DD-RSH-CAM run on C-type La₂O₃, Si replacing O (SiO) (remark: this charge state isn't settled) finished: shortest Si–O bond length, q = 0 = 1.79 angstrom, off-center displacement of Si (charge state 0) = 1.76 angstrom, shortest Si–La bond length, q = -2 = 2.72 angstrom, off-center displacement of Si (charge state -2) = 1.03 angstrom